Calculated properties

bare TiN(100) surface, reaction [CH3O]* + Ru(EtCp)2 → EtCp* + [CH3O]Ru(EtCp) (Ru(EtCp)2 = bis(ethylcyclopentadienyl)ruthenium) at a full inhibitor layer of trimethoxy(propyl)silane (bound by Si(nPr)(OMe)3 → SiC5H13O2* + CH3O*; 1.7 per nm²), less one molecule per cell,, A = 1.78 nm² per cell
functional: r²SCAN+rVV10
remark: an unconfirmed saddle; its electronic state is in doubt
Bader atomic charge of the Ti atom taking part in the reaction, at the transition state: 1.85 e
Bader atomic charge of the O atom taking part in the reaction, at the transition state: -1.18 e
Bader atomic charge of the Ru atom taking part in the reaction, at the transition state: 0.68 e